Computed values

amorphous MoO<sub>3</sub> with an OH density of 4.1 nm⁻², as a model of native Mo oxide, reaction Ru(tmm)(CO)3 → Ru(tmm)(CO)2* + CO (Ru(tmm)(CO)3 = tricarbonyl(trimethylenemethane)ruthenium) at a full inhibitor layer of aniline (bound by aniline + OH* → C6H6N* + H2O; 2.7 per nm²), 1.46 nm² surface unit cell, gas-phase pressure of 10 Pa by transition-state theory on HSE06-D3(BJ)//r2SCAN+rVV10 (remark: not checked against measurements; a structure isn't fully relaxed; one patch of a glass that a learned potential made; with estimated vibrations) → Arrhenius activation energy of desorption of the gaseous product (250 °C) 0.13 eV, log10 of the rate constant of desorption of the gaseous product in s⁻¹ (250 °C) 13.0